Calculated properties

orthorhombic HfZrTi6Si8 (Cmmm) by DFT-PBEsol -> mean distance from Zr to its 12 nearest neighbours 2.807 Å